Computed values

| Crystal | Space group | Case | Method | Remark | Result |
|---|---|---|---|---|---|
| ZrRuSi | P-62m | (11-21) surface, ending in RuSi over Zr | DFT (r2SCAN) | - | work function φ 4.48 eV |
| orthorhombic Ba2SrAs4 | Fdd2 | As vacancy (VAs), 16b (0.09, 0.33, 1.0) | r²SCAN+rVV10 with HSE06 band edges | further charges may be stable | ε(+/0) − Ev 1.16 eV; donor ionization energy (+/0) 0.02 eV |
| zircon-type ScAsO4 | - | O self-interstitial (O_{i}), Δμ at the growth limit of lowest defect ΔHf | r²SCAN with HSE06 band edges | further charges may be stable | energy of formation for net charge -2 with the electron chemical potential at the VBM 9.32 eV |
| orthorhombic GaAlO3 | Pna2_1 | (100) surface, top layer 2 O (out of Ga2Al2O3), then Ga2Al2O (out of Ga2Al2O3) and 6 O | DFT (r2SCAN) | - | height of occupied surface states above the valence-band maximum (VBM) 0.40 eV; E_CBM − ESS (lowest unoccupied surface state) 0.47 eV; direction-averaged surface stress (tensile positive) 2.8 N/m |
| monoclinic Ti3V2O9 | C2/c | (11-4) surface, top layer 2 O (out of Ti2O9), then Ti2O7 (out of Ti2O9) and Ti2V4 | r²SCAN+U | - | calculated energy gap at the surface 1.17 eV |
| C15 CaPt2 | - | (110) surface, top layer a half layer of Pt, then CaPt | DFT (r2SCAN) | - | direction-averaged surface stress (tensile positive) 1.5 N/m |
| hexagonal GaN | - | substitutional Cd impurity at the Ga site next to Li in an interstitial position (Cd_{Ga}–Li_{i}) | hybrid DFT (HSE06) | shallow levels aren't counted | most positive stable charge state 1 e; most negative stable charge state 0 e |
| h-BN | - | substitutional Be impurity at the B site next to H in an interstitial position (Be_{B}–H_{i}) | DFT (r2SCAN) | - | metastable acceptor ionization energy (0/−) 4.52 eV; metastable ε(−/2−) − Ev 2.73 eV |